DFT results

compound  space group  functional  remark  result
AlIrSc  #62  r2SCAN meta-GGA  -  Fermi-level density of states 0.54 per eV per atom
Sn3GaNi12  #123  r2SCAN meta-GGA  -  mean Bader charge on nickel atoms -0.18 e; mean Bader charge on gallium atoms 0.44 e; mean Bader charge on tin atoms 0.58 e
Y4Mg3Co2  P2/m  r2SCAN meta-GGA  -  elastic constant C44 36.4 GPa; elastic constant C55 38.1 GPa; elastic constant C66 28.1 GPa; elastic constant C15 4.9 GPa; elastic constant C25 2.4 GPa; elastic constant C35 -0.6 GPa
Sn2Cs3I9  #164  r2SCAN+rVV10  -  imaginary dielectric function ε_2 (interband only) at 0.5 eV 17; imaginary dielectric function ε_2 (interband only) at 0.75 eV 3.9; imaginary dielectric function ε_2 (interband only) at 1 eV 2.6; imaginary dielectric function ε_2 (interband only) at 1.25 eV 1.2; imaginary dielectric function ε_2 (interband only) at 1.5 eV 1.6; imaginary dielectric function ε_2 (interband only) at 2 eV 1.2
Cr2CAs  P63/mmc  r2SCAN meta-GGA  -  free-carrier plasma energy without interband screening 2.93 eV; lowest unscreened intraband plasma energy over electric-field directions 2.80 eV; lowest plasmon excitation energy 21.35 eV; α_s (opaque sample) 47 %; daylight transmission at 10 nm thickness 21 %; hyperbolic bandwidth 0.00 eV
SrN6  #70  r2SCAN + SOC  -  spin splitting of the valence band 0.00 meV; linear-in-k valence-band spin-splitting parameter 0.00 eV Å; conduction-electron spin splitting 0.00 meV; conduction-band spin-splitting coefficient α 0.00 eV Å
VMoFe2  P4/mmm  r2SCAN meta-GGA  -  mean Bader charge on vanadium atoms 0.80 e; mean Bader charge on molybdenum atoms 0.09 e; mean Bader charge on iron atoms -0.45 e
Sc4TiO4Se4  C2/m  r2SCAN meta-GGA  -  average volume per atom 16.5 A^3/atom
InAuSc  #194  r2SCAN meta-GGA  -  imaginary dielectric function ε_2 (interband only) at 3 eV 12; imaginary dielectric function ε_2 (interband only) at 5 eV 7.4
PtRhW2  #65  r2SCAN meta-GGA  -  Fermi-level DOS projected onto W 5d orbitals (per eV per W atom) 0.72; Fermi-level DOS projected onto Rh 4d orbitals (per eV per Rh atom) 0.42; Fermi-level DOS projected onto Pt 5d orbitals (per eV per Pt atom) 0.30
URb2F6  #63  HSE06 hybrid DFT  -  theoretical min. direct gap 3.43 eV
Ca2OTe  P4/nmm  r2SCAN shifted to the HSE06 gap  -  ordinary refractive index at 589 nm 2.41; real part of the refractive index for E ∥ c at 589 nm 2.29
rock salt InP  #225  r2SCAN meta-GGA  -  reflectivity for light of wavelength 450 nm 59 %; reflectivity for light of wavelength 550 nm 51 %; reflectivity for light of wavelength 633 nm 42 %; reflectivity for light of wavelength 650 nm 40 %
Cr2AgYO8  #82  r2SCAN meta-GGA  -  bandgap pressure coefficient α_P -18.7 meV/GPa; theoretical band gap volume deformation potential 1.95 eV; theoretical volume deformation potential of the minimum direct band gap 2.08 eV; bulk modulus 105 GPa
PbZrO3  Pbam  r2SCAN meta-GGA  -  DOS effective mass m_d* of the conduction band 0.42 m₀; 300 K effective density of conduction-band states N_C 6.7e+18 per cm³; gap to the next-higher conduction band 0.47 eV; hole effective mass 0.87 m₀; DOS effective mass m*_DOS (holes) 1.4 m₀; N_V (300 K) 4.2e+19 per cm³
La4B2N5  #12  r2SCAN meta-GGA  -  Fermi-level density of states 0.11 per eV per atom
ordered Mg0.5Cd0.5S  #123  r2SCAN shifted to the HSE06 gap  -  ordinary refractive index at 589 nm 2.61; real part of the refractive index for E ∥ c at 589 nm 2.62
Al3ZnY4  #123  r2SCAN meta-GGA  -  free-carrier plasma energy without interband screening 3.38 eV; lowest unscreened intraband plasma energy over electric-field directions 3.01 eV; lowest plasmon excitation energy 13.41 eV; quasi-static Q_LSPR (−ε_1/ε_2) at 633 nm 0.06; α_s (opaque sample) 43 %; daylight transmission at 10 nm thickness 18 %
InBi2O4F  #12  r2SCAN meta-GGA  elastically unstable  elastic constant C46 32.8 GPa
TlBr3  #148  r2SCAN+rVV10  -  effective mass of electrons in the (001) plane 0.42 m₀; electron effective mass along the c axis 0.41 m₀
tavorite LiNiSO4F  -  r2SCAN+U  -  splitting between the top valence band and the next same-spin band 0.01 eV
SrIn  Pmma  r2SCAN meta-GGA  -  imaginary dielectric function ε_2 (interband only) at 3 eV 6.6; imaginary dielectric function ε_2 (interband only) at 5 eV 3.5
Rb4AgAuBi2  C2/m  r2SCAN+rVV10  -  splitting of the top two valence bands 0.08 eV
Cs2NaSbCl6 double perovskite  Fm-3m  r2SCAN+rVV10  -  Sb–Cl nearest-neighbor distance 2.64 Å; Na–Cl nearest-neighbor distance 2.70 Å; Cs–Cl nearest-neighbor distance 3.77 Å
C14H20ClN  #4  r2SCAN+rVV10  -  Cl quadrupolar coupling magnitude 5.87 MHz; highest ν_NQR(Cl) 2.97 MHz
DySm3Tl4S8  #166  r2SCAN+rVV10  -  enthalpy of formation -1.71 eV atom⁻¹
VGa2NiO6  #15  r2SCAN+U shifted to the HSE06 gap  -  direct absorption edge (α = 1 μm⁻¹) 3.20 eV; theoretical absorption onset relative to the band gap 0.05 eV; direct absorption edge (α = 10 μm⁻¹) 3.92 eV; optical absorption coefficient for vertical transitions at a wavelength of 589 nm 0.00 per μm; maximum theoretical PV efficiency for a 0.5-micrometer-thick absorber (direct absorption only) 2.4 %
Sn7Pt2Sr3  #65  r2SCAN meta-GGA  -  mean Bader charge on strontium atoms 1.38 e; mean Bader charge on platinum atoms -1.40 e; mean Bader charge on tin atoms -0.19 e
LiAuCl4  C2/c  r2SCAN meta-GGA  -  modulus of elasticity in shear 6.0 GPa; elastic modulus 15.1 GPa; negative ratio of transverse to axial strain 0.25; crystal density 3.80 g cm⁻³; bulk modulus 9.4 GPa; universal anisotropy index A^U 2.0
DyMg2Cu9  P63/mmc  r2SCAN meta-GGA  -  hyperbolic bandwidth 0.00 eV; mean ε2 over 800–2500 nm (interband only, no Drude term) 53
C17H15NO2  #2  r2SCAN+rVV10  -  mean Bader charge on carbon atoms 0.16 e; mean Bader charge on hydrogen atoms 0.06 e; mean Bader charge on oxygen atoms -1.21 e; mean Bader charge on nitrogen atoms -1.30 e
GaNiCoNb  #216  r2SCAN + SOC  -  Co orbital moment for magnetization along [1 −1 1] 0.046 μB; Ni orbital moment for magnetization along [1 −1 1] 0.009 μB; Co orbital moment for magnetization along [110] 0.051 μB; Ni orbital moment for magnetization along [110] 0.005 μB